Calculated properties

With rev-vdW-DF2, we obtain for a bilayer of MoSSe (S-Mo-Se from the bottom) on MoSSe (Se-Mo-S from the bottom) sliding from AbA BcB to AbA CaC stacking (vertical pressure Pz = 4 GPa, site labels in bottom-up order, uppercase anions) (remark: not checked against measurements; sensitive to the choice of valence shells) an energy of a shear domain wall (Frenkel-Kontorova model) of 1.466 eV/nm, an energy of a tensile domain wall (Frenkel-Kontorova model) of 2.352 eV/nm and a width of a tensile domain wall (Frenkel-Kontorova model) of 3.86 nm.
With rev-vdW-DF2, we obtain for bilayer α-In2Se3-type In2S3 with both fourfold sides at the interface, sliding from AcBbA BcCaB to AcBbA CaAbC stacking (biaxial strain of +4%, stacking sequence read from the bottom up, capital letters denote anions) (remark: not checked against measurements) an energy of a shear domain wall (Frenkel-Kontorova model) of 0.720 eV/nm, an energy of a tensile domain wall (Frenkel-Kontorova model) of 1.272 eV/nm and a width of a tensile domain wall (Frenkel-Kontorova model) of 5.04 nm.